When the splitting of Al(CH3)3* into Al(CH3)2* and CH3* on the aluminum-terminated (110) face of Al3Ta already carrying 15.1 adsorbed fluorine atoms per square nanometer (simulation cell of 1.4 nm² in the surface plane) is calculated with harmonic transition-state theory on optB88-vdW//rev-vdW-DF2 (remark: the same calculation in rev-vdW-DF2 missed its lab check on clean surfaces' barriers; the layer has a lower arrangement that the search missed; the surface itself rearranges; counts from the reactant's rearranged layer; the top may be too high, as its layer is in a higher form than the reactant's; the search may have missed a lower arrangement of the layer; may include a further rebuilding of the surface; the path may rise further; any barrier to entering the layer is left out; only an estimate, as no saddle converged; may be too fast, as any rise to the separated fragments isn't counted), the log10 of the unblocked reaction probability per gas-surface encounter at 300 °C (no blocking by the layer) is -0.4.

We ran harmonic transition-state theory on RPBE//rev-vdW-DF2 on the reaction Ir(C2H4)2(Cp)* → Ir(cyclo[CCHCHCHCH])(C2H4)2* + H* on Ir(211) (remark: the barrier may be far too high, as the path may not begin at the reactant's lowest pose; it probably has a faster way to split) and found that its log10 of the probability of reaction per surface impingement from the gas at 300 °C is 0.0.

We ran harmonic transition-state theory on r²SCAN+rVV10//rev-vdW-DF2 on CH3CH2I* → CH2CH2I* + H* on acac-precovered Rh(111) (1.9 acac/nm²) (1.57 nm² cell, acac: acetylacetonate) (remark: the same calculation in rev-vdW-DF2 missed its lab check on clean surfaces' barriers; any barrier to entering the layer is left out; the slab's lower magnetic state isn't used) and found that its log10 of the unblocked reaction probability per gas-surface encounter at 300 °C (no blocking by the layer) is -0.1.

We ran harmonic transition-state theory on r²SCAN+rVV10//rev-vdW-DF2 on the reaction SiF3N(CH3)2* → N(CH3)2* + SiF3* on Co/Si-terminated CoSi(100) (remark: the same calculation in rev-vdW-DF2 missed its lab check on barriers; the saddle is mainly another motion than the bond's breaking; the slab's lower magnetic state isn't used) and found that its log10 of the probability of reaction per surface impingement from the gas at 300 °C is -1.5.

When the decomposition of surface-bound H2 to 2 surface-bound hydrogen atoms on Ru(10-15) already carrying 14.8 H per nm² (simulation cell of 1.35 nm² in the surface plane) is calculated with harmonic transition-state theory on optB88-vdW//rev-vdW-DF2 (remark: the same calculation in rev-vdW-DF2 missed its lab check on clean surfaces' barriers; the layer has a lower arrangement that the search missed), the log10 of the unblocked reaction probability per gas-surface encounter at 300 °C (no blocking by the layer) is -0.7.

We ran harmonic transition-state theory on RPBE//rev-vdW-DF2 on AlCl3* → AlCl2* + Cl* on F-precovered Al/Rh-terminated RhAl(110) (11.9 F/nm²) (simulation cell of 1.01 nm² in the surface plane) (remark: the surface itself rearranges; counts from the reactant's rearranged layer; may include a further rebuilding of the surface; any barrier to entering the layer is left out; may be too fast, as any rise to the separated fragments isn't counted) and found that its log10 of the unblocked reaction probability per gas-surface encounter at 300 °C (no blocking by the layer) is -7.8.

When Co(CH2CHCH2)(CO)3(a) → Co(CH2CHCH2)(CO)2(a) + CO(a) on Si-terminated CoSi2(111) with 6.1 adsorbed CH2CHCH2 per nm² (simulation cell of 1.49 nm² in the surface plane) is calculated with harmonic transition-state theory on RPBE//rev-vdW-DF2 (remark: the surface itself rearranges; a lower path may have been missed; may be too fast, as any rise to the separated fragments isn't counted), the log10 of the unblocked reaction probability per gas-surface encounter at 300 °C (no blocking by the layer) is -14.3.

We ran harmonic transition-state theory on rev-vdW-DF2 on the reaction SiHCl3* → SiCl3* + H* on Si-terminated TaSi2(10-12) precovered with 7.9 Br per nm² (1.53 nm² cell) (remark: this method missed its lab check on clean surfaces' barriers; the layer has a lower arrangement that the search missed; the barrier may be too high, as the path starts above the reactants' lowest state; the surface itself rearranges; the layer rearranges into a higher form than its reference, and a lower one may exist; may include a further rebuilding of the surface; may be too fast, as any rise to the separated fragments isn't counted) and found that its log10 of the unblocked reaction probability per gas-surface encounter at 300 °C (no blocking by the layer) is -19.3.

When *MoOF4 → *MoF4 + *O on C2H5*-precovered Mo(110), 3.6 C2H5* nm⁻² (simulation cell of 1.12 nm² in the surface plane) is calculated with harmonic transition-state theory on rev-vdW-DF2 (remark: this method missed its lab check on clean surfaces' barriers; may be too fast, as any rise to the separated fragments isn't counted), the log10 of the unblocked reaction probability per gas-surface encounter at 300 °C (no blocking by the layer) is 0.0.

We ran harmonic transition-state theory on RPBE//rev-vdW-DF2 on the SiHCl3* → SiCl3* + H* step on a NiSi(111) slab with Ni/Si termination and 1.9 acac per nm² already adsorbed (1.54 nm² cell, acac: acetylacetonate) (remark: may be too fast, as any rise to the separated fragments isn't counted) and found that its log10 of the unblocked reaction probability per gas-surface encounter at 300 °C (no blocking by the layer) is -15.3.

We ran harmonic transition-state theory on r²SCAN+rVV10//rev-vdW-DF2 on the decomposition of surface-bound SiH3N(CH3)2 to surface-bound SiH2N(CH3)2 and H on Si-terminated IrSi(011) (b < a < c) bearing an Ir precoverage of 19.1 per nm² (simulation cell of 1.57 nm² in the surface plane) (remark: the same calculation in rev-vdW-DF2 missed its lab check on clean surfaces' barriers; the saddle is mainly another motion than the bond's breaking; may be too fast, as any rise to the separated fragments isn't counted) and found that its log10 of the probability of reaction per surface impingement from the gas at 300 °C is 0.0.

When the SiH3N(CH3)2* → SiH2N(CH3)2* + H* step on CsCl-type RuSi(110) with Ru/Si termination and a CO precoverage of 6.2 nm⁻² (simulation cell of 0.97 nm² in the surface plane) is calculated with harmonic transition-state theory on r²SCAN+rVV10//rev-vdW-DF2 (remark: the same calculation in rev-vdW-DF2 missed its lab check on clean surfaces' barriers; the surface itself rearranges; may be too fast, as any rise to the separated fragments isn't counted), the log10 of the unblocked reaction probability per gas-surface encounter at 300 °C (no blocking by the layer) is 0.0.

We ran harmonic transition-state theory on rev-vdW-DF2 on the splitting of SiH3N(CH3)2* into N(CH3)2* and SiH3* on the silicon-terminated (10-12) face of NbSi2 already carrying 9.1 adsorbed chlorine atoms per square nanometer (simulation cell of 1.53 nm² in the surface plane) (remark: this method missed its lab check on clean surfaces' barriers; the layer has a lower arrangement that the search missed; the surface itself rearranges; the layer rearranges into a higher form than its reference, and a lower one may exist; the search may have missed a lower arrangement of the layer; may include a further rebuilding of the surface; may be too fast, as any rise to the separated fragments isn't counted) and found that its log10 of the unblocked reaction probability per gas-surface encounter at 300 °C (no blocking by the layer) is -12.6.

We ran harmonic transition-state theory on RPBE//rev-vdW-DF2 on the surface reaction SiH2Cl2* → SiHCl2* + H* on the silicon-terminated (111) face of C54-phase TiSi2 at an initial CH3CH(CH3)O coverage of 4.4 per nm² (simulation cell of 1.36 nm² in the surface plane) (remark: the layer has a lower arrangement that the search missed; the surface itself rearranges; counts from the reactant's rearranged layer; the top may be too high, as its layer is in a higher form than the reactant's; the search may have missed a lower arrangement of the layer; getting through the layer probably has a higher barrier) and found that its log10 of the unblocked reaction probability per gas-surface encounter at 300 °C (no blocking by the layer) is -24.9.